Calculated properties

crystal	symmetry	case	method	density of states within about 0.4 eV of the Fermi energy [states/eV per atom]
Ag5CuSn2	Pm	Li substituting for Ag (site 1 of 5), 1 in 20	DFT-PBE	0.262